First-principles data

At the DFT (r2SCAN) level, Ba2Ag3Au (space group Fmmm) shows a colour parameter L* of 78, a color coordinate a* of 1, a CIE b* of 3 and a C* value in CIELAB color space of 3. According to DFT (r2SCAN), Ti2MnRh (space group P4/mmm, no. 123) has a colour parameter L* of 80, a color coordinate a* of -2, a CIE b* of -1 and a C* value in CIELAB color space of 2. At the DFT (r2SCAN) level, Y4GeSe2S (space group P2/m, no. 10) shows a colour parameter L* of 59, a color coordinate a* of -3, a CIE b* of 2 and a C* value in CIELAB color space of 3. According to DFT (r2SCAN), Sc6Cu5Ga (space group Cmmm) has a colour parameter L* of 68, a color coordinate a* of 4, a CIE b* of 4 and a C* value in CIELAB color space of 6.